Simulation summary

(001) silicon with HfO2 over an interlayer of SiO2, O atom (bonded to 2 Si at 1.64 Å with an angle of 149°; 1.6 Å from the defect's centre; at the Si/SiO2 interface at the channel's lower face) at a Si dangling bond (backed by two Si and one O) (charge 0; spin moment 1 μB; 0.5 Å into the Si from the Si/SiO2 interface at the channel's lower face) in a stack by HSE (remark: one small model of the interface) → IAO atomic charge of oxygen in the electronic ground state -0.89 e